Calculated properties

crystal	space group	system	theory	result
AlYSi₂O₇	C2, #5	-	PBE0	calculated smallest direct gap 7.512 eV
La₃AlO (lanthanum aluminum oxide)	Pm3̄m, #221	-	PET-MAD-S 1.6 (machine-learned potential)	volume 25.1 Å³/atom
Cu₄Cd₄As₃P	I4mm, #107	in the Mg₄Cu₄As₃P lattice	HSE06	density of states within about 0.4 eV of the Fermi level 0.181 states/eV per atom
Co-Pb compound CoPb₂	I4/mcm, #140	-	SevenNet-0 (machine-learned potential)	formation energy 0.21 eV/atom
Al7NAs6	R3	-	r²SCAN+D3(BJ)-ATM	volume 20.2 Å³/atom
La-Ir-Rh compound LaIrRh	Imma, #74	-	PBEsol	formation energy -0.68 eV/atom
Li₃PSSe₃	Cm, #8	-	PBEsol	mean electron effective mass 1.20 m_e
ZnSi (zinc silicide)	P2₁/m, #11	-	HSE06	density of states within about 0.2 eV of the Fermi level 0.173 states/eV per atom